DFT results

| crystal | symmetry | system | functional | remark | result |
|---|---|---|---|---|---|
| gaseous SO2Cl | - | name: chlorodioxosulfur | binary-encounter-Bethe (BEB) theory on Hartree-Fock orbitals with an ωB97M-V threshold | not checked against measurements | rate coefficient for ionization by electron impact (Maxwell–Boltzmann distribution, k_BT_e = 2 eV) 5.5e-17 m³/s; rate coefficient for ionization by electron impact (Maxwell–Boltzmann distribution, k_BT_e = 3 eV) 6.6e-16 m³/s; rate coefficient for ionization by electron impact (Maxwell–Boltzmann distribution, k_BT_e = 5 eV) 5.9e-15 m³/s; rate coefficient for ionization by electron impact (Maxwell–Boltzmann distribution, k_BT_e = 10 eV) 4e-14 m³/s |
| TiSi2 | Fddd | stoichiometric crystal, with a the shortest axis and c the longest | PBEsol + transition-state theory with r2SCAN vibrations | the same calculation in r2SCAN missed its lab check on diffusion in compounds; leaves out a mechanism that could be faster; a lower path may exist | E_a of the net-transport (non-tracer) diffusivity of Ti along b at 300 °C 5.15 eV; log₁₀ of the b-axis Ti diffusivity for net mass transport (not the tracer diffusivity) in cm²/s at 100 °C -67.8; log₁₀ of the b-axis Ti diffusivity for net mass transport (not the tracer diffusivity) in cm²/s at 300 °C -43.6; log₁₀ of the b-axis Ti diffusivity for net mass transport (not the tracer diffusivity) in cm²/s at 400 °C -36.8 |
| wurtzite AlN | P63mc | Sc on Al's site, with the pure elements as reservoirs | r2SCAN with HSE06 band edges | not checked against measurements | formation energy ΔE_f with the Fermi level at the center of the bandgap 0.14 eV; preferred defect charge q with the electron chemical potential at mid-gap 0.00 e |
| amorphous mixed oxide of indium, gallium and zinc in the atomic proportions 1:3:2 | - | Ga atom (bonded to 4 O; 2.77 Å from the defect) at an O vacancy (charge +2; the missing O was bonded to 1 In, 1 Ga and 1 Zn; nearest metals Zn at 1.7 Å, Ga at 2.0 Å, In at 2.3 Å, Ga at 2.6 Å and Ga at 2.8 Å) | DFT (r2SCAN) | such values missed their lab check; a learned potential made the glass | gallium-71 quadrupolar coupling C_Q -17.7 MHz; η (EFG) 0.54 |
| m-HfO2 | - | N interstitial complexed with a N interstitial, charge -2, at a 3-fold site of O, C1 symmetry, local vibrational mode: the only one, mainly a stretch of N-N | DFT (r2SCAN) | its lab check passed, but had no case like this | harmonic frequency 1585 cm-1; harmonic frequency with ¹⁵N substituted for ¹⁴N at both N atoms of the defect 1531 cm-1 |
| bare ruthenium(0001) | - | full inhibitor layer of 1,2,4-triazole (bound by triazole → C2H3N3*), 1.57 nm² cell, 3.8 molecules per nm² | r2SCAN+rVV10 | this method missed its lab check on layers' densities and losses | mean ΔE_r per molecule -3.23 eV; energy change on re-adsorption of the most loosely bound inhibitor molecule -3.27 eV |
| Cu | Fm-3m, no. 225 | C at a vacancy trap site | RPBE on rescaled r2SCAN geometries | not checked against measurements | log10 of the vacancy concentration per host atom required to trap 50% of the C at 100 °C -1.6; log10 of the vacancy concentration per host atom required to trap 50% of the C at 400 °C -1.4; log10 of the vacancy concentration per host atom required to trap 50% of the C at 800 °C -1.3 |
| AlBr2 on Mo(110) | - | - | rev-vdW-DF2 | some starts fell apart, so it may be short-lived | minimum adsorbate–surface Al–Mo distance 2.64 angstrom; minimum adsorbate–surface Br–Mo distance 2.92 angstrom; d_Al–Br of the adsorbed species 2.39 angstrom |
| ZnInGaO4 | R3m, no. 160 | Ti substitutional on Ga, ordered model, charge +1, no free-carrier scattering, 1e20 defects/cm³, 300 K, relaxation-time approximation | PBEsol (partly with r2SCAN force constants) + T-matrix and Boltzmann transport | the same calculation in r2SCAN missed its lab check on dopants that give free carriers; the defect's scattering is probably a little low; the real, disordered material conducts heat much less well | frequency at which the cumulative κ_L reaches 50% of its total 1.7 THz; mean free path below which phonons carry 50% of the heat 180 nm |
| In-Ga-O in the amorphous phase (In:Ga at. ratio 3:1) | - | O atom (neighbours In at 2.12 Å (which has 5 O), In at 2.13 Å (5 O), In at 2.21 Å (5 O), In at 2.44 Å (6 O); 1.59 Å from the defect) at an O vacancy (charge +2; the missing O was bonded to 3 In; nearest metals In at 2.3 Å, In at 2.4 Å, In at 2.5 Å, In at 2.8 Å and Ga at 3.7 Å) | DFT (r2SCAN) | not checked against measurements; a learned potential made the glass; without the cell's charged background, about 0.2 eV higher per unit of positive charge; with the core hole its sign may differ | initial-state contribution to the O 1s binding energy shift from the average over O atoms in the defect-free film 0.65 eV; initial-state O 1s core-level binding energy shift relative to the same atom in the defect-free structure 1.06 eV |
| the gas-phase dissociative electron attachment e⁻ + AlF2I → AlFI⁻ + F | - | - | B2GP-PLYP-D3(BJ)//ωB97X-D3(BJ) | not checked against measurements | thermochemical reaction threshold ΔE(0 K) 4.17 eV |
| gaseous RhO(OH) | - | name: hydroxooxorhodium | PBE0-D3(BJ)//ωB97X-D3(BJ) | the singlet is spin-contaminated, so the true gap is probably about twice this | E(singlet) − E(triplet) 0.17 eV |